B-doped wurtzite AlN with B on 4.17% of cation sites, (0001) film at 0% biaxial strain, one quasi-random Al46B2N48 cell, single domain | DFT-r2SCAN (remark: the same calculation in r2SCAN+rVV10 missed its lab check) | piezoelectric constant d33,f of a clamped film (along its normal) 3.63 pm/V
dissociative electron ionisation of an isolated InOF molecule into InF⁺, atomic oxygen and 2 outgoing electrons | ωB97M-V//ωB97X-D3(BJ) (remark: not checked against measurements) | thermochemical threshold energy at 0 K 11.89 eV